Calculated properties

Calculations on Y12Ni6Au in Im-3, cubic with r2SCAN meta-GGA yield a net spin magnetic moment including spin–orbit interaction of 2.65 μB per formula unit.
Calculations on La8Ir3AsTe4 in R-3m, rhombohedral with r2SCAN+rVV10 yield a net spin magnetic moment including spin–orbit interaction of 0.73 μB per formula unit.
Calculations on Nb2WSe2S4 in Cm, monoclinic with r2SCAN+rVV10 yield a net spin magnetic moment including spin–orbit interaction of 0.27 μB per formula unit.
With r2SCAN meta-GGA, we obtain for CaLa2Ni3Pt6 in R-3m, rhombohedral a net spin magnetic moment including spin–orbit interaction of 1.67 μB per formula unit.
Calculations on Y3AuN in Cmcm, orthorhombic with r2SCAN meta-GGA yield a net spin magnetic moment including spin–orbit interaction of 1.03 μB per formula unit.
Calculations on Sr5Ga2Sn in I4/mcm, tetragonal with r2SCAN meta-GGA yield a net spin magnetic moment including spin–orbit interaction of 1.28 μB per formula unit.
Calculations on Y5Ga2Bi2 in Cmce, orthorhombic with r2SCAN+rVV10 yield a net spin magnetic moment including spin–orbit interaction of 0.99 μB per formula unit.
With r2SCAN meta-GGA, we obtain for La7Ir2Te2 in Imm2, orthorhombic a net spin magnetic moment including spin–orbit interaction of 0.28 μB per formula unit.
With r2SCAN meta-GGA, we obtain for Sc4RhIr in C2/c, monoclinic a net spin magnetic moment including spin–orbit interaction of 0.41 μB per formula unit.